Calculated properties

[rev-vdW-DF2] reaction Ir(MeCp)(chd)* → Ir(cyclo[CH2CHCHCHCHCH])(MeCp)* + H* on Ir(211) precovered with 7.7 O per nm², 1.82 nm² cell, chd: 1,3-cyclohexadiene (remark: the barrier may be far too high, as the path may not begin at the reactant's lowest pose): C-H bond length in the transition state (breaking bond) = 1.56 Å, TS imaginary mode frequency with a frozen slab (absolute value) = 506 cm⁻¹, q_Bader(ads) at the TS = 0.24 e, ZPVE correction to the forward barrier height = -0.19 eV
[rev-vdW-DF2] the reaction cyclo[C(CH2CH3)CH2CH2CH2CH2]* → cyclo[C(CH2CH3)CH2CH2CH2CH]* + H* on Al/Ru-terminated RuAl(110): C-H bond length in the transition state (breaking bond) = 1.40 Å, TS imaginary mode frequency with a frozen slab (absolute value) = 500 cm⁻¹, q_Bader(ads) at the TS = -0.23 e
[rev-vdW-DF2] reaction Ru(MeCp)2* → Ru(cyclo[C(CH2)CHCHCHCH])(MeCp)* + H* on Ru(0001) precovered with 7.5 CO per nm², 1.59 nm² cell: C-H bond length in the transition state (breaking bond) = 1.50 Å, TS imaginary mode frequency with a frozen slab (absolute value) = 968 cm⁻¹, q_Bader(ads) at the TS = 0.27 e, ZPVE correction to the forward barrier height = -0.13 eV